{"compound": "gaseous SnH3Ph", "system": "name: trihydrido(phenyl)tin", "method": "ωB97M-V//ωB97X-D3(BJ)", "energy change of the cation on relaxation from the neutral geometry [eV]": -0.24}
{"compound": "gaseous CoCp2", "system": "name: bis(cyclopentadienyl)cobalt", "method": "ωB97M-V//ωB97X-D3(BJ)", "remark": "a ground state's spin is unsure", "energy change of the cation on relaxation from the neutral geometry [eV]": -0.30, "energy change on structural relaxation of the anion after vertical electron attachment [eV]": -0.45}